tetragonal ZrMnPt2 (I-4m2)
functional: r²SCAN
magnetic moment per atom: 0.95 μ_B/atom

Sc3Co2Pd (P4/mmm)
functional: LDA
magnetic moment per atom: 0.05 μ_B/atom